[revTPSS] rhombohedral Sc2In2AlN5 (#166) (remark: doubtful: it includes the strain energy of another functional's geometry): enthalpy of formation = -0.9 eV/atom
[PET-OMat-S (machine-learned potential)] trigonal sodium hexachlorotitanate(IV) (#164) (remark: doubtful: it relaxed to a cell whose proportions differ from the given one's by over 8%): enthalpy of formation = -1.8 eV/atom
[r²SCAN+D3(BJ)-ATM] monoclinic NbOClBr2 (#5): enthalpy of formation = -1.8 eV/atom
[r²SCAN-L] tetragonal Nb2Al3 (#83): enthalpy of formation = -0.4 eV/atom
[PBEsol] Ba2LaSbO6 (C2/m): enthalpy of formation = -2.7 eV/atom
[LDA] β-Cu2HgI4 (I-42m): enthalpy of formation = -0.5 eV/atom
[rVV10] monoclinic Sn5SiP6 (#8): enthalpy of formation = 0.0 eV/atom
[PET-OMAD-S (machine-learned potential)] orthorhombic YSc2AlN4 (#47): enthalpy of formation = -1.7 eV/atom
[PBEsol] Mo4Rh3Pt (Cmm2): enthalpy of formation = -0.3 eV/atom
[LAK] monoclinic In3GaTe2SeS (#8) (remark: doubtful: it includes the strain energy of another functional's geometry): enthalpy of formation = -0.6 eV/atom
[vdW-DF2] Ca2AsCl (P4/mmm): enthalpy of formation = -1.9 eV/atom
[HSE06] tetragonal Sn2CuIn (#123): enthalpy of formation = 0.2 eV/atom
[rSCAN] tetragonal Ta2AuMg (#123): enthalpy of formation = 0.2 eV/atom
[SOGGA11] tetragonal Al7PSb6 (#119): enthalpy of formation = -0.2 eV/atom
[r²SCAN] hexagonal Mg4IrNiIn2 (#187): enthalpy of formation = -0.3 eV/atom
[r²SCAN] orthorhombic V5Ge (#65): enthalpy of formation = -0.2 eV/atom